DFT results

Ga₂AlP₂As (Imm2, No. 44), (010) face, 7.8 Å film | GGA-PBEsol | E_surf: 0.84 J m-2
ZrSi₂ (zirconium disilicide) (Fddd, No. 70), (110) face, 8.8 Å film | r²SCAN | E_surf: 2.04 J m-2
ScTaFeCo intermetallic (P4mm, No. 99), (110) face, 8.7 Å film | GGA-PBE | E_surf: 1.93 J m-2
LaAu intermetallic (Cmcm, No. 63), (010) face, 22.7 Å film | PET-OMAD-S (machine-learned potential) | E_surf: 0.61 J m-2
Zn₅S₂Te₃ (R3m, No. 160), (112̄0) face, 4.1 Å film | LDA (remark: doubtful: it includes the strain energy of another functional's geometry) | E_surf: 0.32 J m-2
CoNiAl2 (Pmc21), (010) surface, 4.9 Å film | EAM (force field) | E_surf: 2.32 J m-2
rutile zinc fluoride (P4₂/mnm, No. 136), (110) face, 10.2 Å film | PBE+D3(BJ) (remark: doubtful: it includes the strain energy of another functional's geometry) | E_surf: 0.59 J m-2
aluminum gallium nitride (AlGa₂N₃) (Imm2, No. 44), (100) face, 9.5 Å film | PBE+D3(BJ) (remark: doubtful: it includes the strain energy of another functional's geometry) | E_surf: 2.35 J m-2